Simulation summary

## monoclinic W$_3$MoSi$_8$ (P2/m)
PBEsol results
length of lattice vector a: 4.516 angstrom
b lattice parameter: 4.526 angstrom
lattice constant c: 7.833 angstrom